Simulation summary

ωB97M-V/SMD//B3LYP-D4 run on the aqueous oxidation of the Si-H bond of Si(OSiH3)2(SiH3)-H (a cluster model of silicon's native oxide) by H2SO5, 3 further explicit waters, etchant at 1 mol/L, its parts already together, multistep oxidation (remark: this method missed its lab check) finished: gas-phase electronic energy component of the Gibbs free energy of activation at 25 °C = 42.4 kJ/mol, implicit solvation term in ΔG‡ (25 °C) = 20.3 kJ/mol, ΔZPVE term in ΔG‡ (25 °C) = -2.4 kJ/mol, thermal enthalpy term in the activation free energy at 25 °C = -2.6 kJ/mol, −TΔS contribution to ΔG‡ at 25 °C = 62.4 kJ/mol